Simulation summary

r2SCAN on HSE06 geometries predicts that the Ga_{Si}-P_{Si} associate in alpha-quartz silicon(IV) oxide (charge -1, spin 1/2, about C1 symmetry, nucleus: O with 1 P at 1.60 Å and 1 Si at 1.61 Å, 1.6 Å from the atom with the most spin) (remark: this charge is never the stable one; in a test radical the isotropic part was over 25% off the all-electron value) has a ¹⁷O A_iso of -29.8 MHz and a ¹⁷O dipolar hyperfine coupling T (A∥ = a_iso + 2T) of -3.96 MHz.

PBEsol on HSE06 geometries gives Au_{Hf} in monoclinic hafnium(IV) oxide in No. 14 (charge +2, spin 1/2, about C1 symmetry, nucleus: O with 3 Hf at 2.15 to 2.20 Å, with the most spin) a ¹⁷O A_iso of -22.1 MHz, a ¹⁷O dipolar hyperfine coupling T (A∥ = a_iso + 2T) of -79.1 MHz, an e²qQ/h for ¹⁷O of -7.32 MHz and a N↑ − N↓ in the atom's Voronoi cell of 0.520 electrons.

HSE06 predicts that the V_{Al}-V_{O} associate in theta-aluminum(III) oxide in No. 12 (charge +2, spin 3/2, on the Al site with 4 O at a mean 1.77 Å and the O site with 3 Al at a mean 1.83 Å, about Cs symmetry, nucleus: O with 3 Al at 1.75 to 1.85 Å, 2.65 Å from the atom with the most spin, mean of 2 alike) (remark: the ground state is unsure) has a ¹⁷O A_iso of -2.49 MHz, a ¹⁷O dipolar hyperfine coupling T (A∥ = a_iso + 2T) of -1.68 MHz, an e²qQ/h for ¹⁷O of 3.65 MHz, an asymmetry parameter η of 0.32, a N↑ − N↓ in the atom's Voronoi cell of 0.028 electrons and a PAW-sphere s spin population of the atom of 0.001 electrons.